Calculated properties

[DFT-r2SCAN] Sr6Ga2RuO12 in C2/m: ratio of bulk modulus to shear modulus = 1.86, longitudinal speed of sound = 6.17 km s⁻¹, shear-wave speed c_s = 3.45 km s⁻¹, mean sound velocity v_m = 3.85 km s⁻¹, Debye temperature T_D = 480 K, theoretical minimum κ_L = 1.3 W/(m K)
[r2SCAN+rVV10] Ba6SbP3 in P21/m: ratio of bulk modulus to shear modulus = 2.48, longitudinal speed of sound = 3.27 km s⁻¹, shear-wave speed c_s = 1.67 km s⁻¹, mean sound velocity v_m = 1.87 km s⁻¹, Debye temperature T_D = 163 K, theoretical minimum κ_L = 0.32 W/(m K)
[DFT-r2SCAN] Ti4Sb3 in I-43d (remark: metallic, and in good metals electrons carry most of the heat): ratio of bulk modulus to shear modulus = 1.74, longitudinal speed of sound = 5.36 km s⁻¹, shear-wave speed c_s = 3.05 km s⁻¹, mean sound velocity v_m = 3.39 km s⁻¹, Debye temperature T_D = 375 K, theoretical minimum κ_L = 0.88 W/(m K)
[DFT-r2SCAN] La2MnPt3Ge4 in P-4m2 (remark: metallic, and in good metals electrons carry most of the heat): ratio of bulk modulus to shear modulus = 2.68, longitudinal speed of sound = 4.22 km s⁻¹, shear-wave speed c_s = 2.10 km s⁻¹, mean sound velocity v_m = 2.36 km s⁻¹, Debye temperature T_D = 261 K, theoretical minimum κ_L = 0.65 W/(m K)
[DFT-r2SCAN] Ca2Ni3Ir in R-3m (remark: metallic, and in good metals electrons carry most of the heat): ratio of bulk modulus to shear modulus = 2.18, longitudinal speed of sound = 4.98 km s⁻¹, shear-wave speed c_s = 2.65 km s⁻¹, mean sound velocity v_m = 2.97 km s⁻¹, Debye temperature T_D = 353 K, theoretical minimum κ_L = 0.91 W/(m K)
[DFT-r2SCAN] V3S5 in P1: ratio of bulk modulus to shear modulus = 1.19, longitudinal speed of sound = 5.73 km s⁻¹, shear-wave speed c_s = 3.61 km s⁻¹, mean sound velocity v_m = 3.97 km s⁻¹, Debye temperature T_D = 460 K, theoretical minimum κ_L = 1.1 W/(m K)
[DFT-r2SCAN] Ti2Ni2SnSb in I-42d (remark: metallic, and in good metals electrons carry most of the heat): ratio of bulk modulus to shear modulus = 1.87, longitudinal speed of sound = 5.69 km s⁻¹, shear-wave speed c_s = 3.18 km s⁻¹, mean sound velocity v_m = 3.54 km s⁻¹, Debye temperature T_D = 409 K, theoretical minimum κ_L = 1.0 W/(m K)
[r2SCAN+rVV10] Ag2MnSiSe4 in I-42m: ratio of bulk modulus to shear modulus = 4.44, longitudinal speed of sound = 3.81 km s⁻¹, shear-wave speed c_s = 1.58 km s⁻¹, mean sound velocity v_m = 1.79 km s⁻¹, Debye temperature T_D = 184 K, theoretical minimum κ_L = 0.46 W/(m K)
[DFT-r2SCAN] Y3MgAl2 in P-3m1 (remark: metallic, and in good metals electrons carry most of the heat): ratio of bulk modulus to shear modulus = 1.55, longitudinal speed of sound = 5.32 km s⁻¹, shear-wave speed c_s = 3.14 km s⁻¹, mean sound velocity v_m = 3.48 km s⁻¹, Debye temperature T_D = 357 K, theoretical minimum κ_L = 0.77 W/(m K)
[DFT-r2SCAN] SrMg4Sn2 in P42/mnm (remark: metallic, and in good metals electrons carry most of the heat): ratio of bulk modulus to shear modulus = 1.73, longitudinal speed of sound = 4.43 km s⁻¹, shear-wave speed c_s = 2.53 km s⁻¹, mean sound velocity v_m = 2.81 km s⁻¹, Debye temperature T_D = 282 K, theoretical minimum κ_L = 0.60 W/(m K)
[DFT-r2SCAN] EuGa2 in P6/mmm (remark: metallic, and in good metals electrons carry most of the heat): ratio of bulk modulus to shear modulus = 1.24, longitudinal speed of sound = 3.98 km s⁻¹, shear-wave speed c_s = 2.48 km s⁻¹, mean sound velocity v_m = 2.73 km s⁻¹, Debye temperature T_D = 283 K, theoretical minimum κ_L = 0.60 W/(m K)
[r2SCAN+rVV10] RbHS3 in P21: ratio of bulk modulus to shear modulus = 2.55, longitudinal speed of sound = 3.12 km s⁻¹, shear-wave speed c_s = 1.58 km s⁻¹, mean sound velocity v_m = 1.77 km s⁻¹, Debye temperature T_D = 183 K, theoretical minimum κ_L = 0.42 W/(m K)